DFT results

HISS gives missing O atom near the interface of a SiO2 film on GaN(1-100) (3.9 Å into the amorphous SiO2 from interface 1, at a site bonded to 2 Si) (remark: one site in one model; a metastable level in HSE06; the same calculation in HSE06 missed its lab check) an ε(+2/+1) − E_VBM, GaN of 1.87 eV and an ε(+1/0) − E_VBM, GaN of 0.76 eV.